Computed values

With LDA, we obtain for the Sr2Pd4As3 (100) surface (space group I-4m2, #119) (6.4 Å thick) a calculated band gap of 0.00 eV.
With HSE06, we obtain for a sheet of InGeS3 an IP of 6.89 eV.